DFT results

PBE run on copper indium antimonide Cu₃In₃Sb₂ in Pmm2 finished: density of states within about 0.2 eV of the Fermi energy = 0.394 states/eV per atom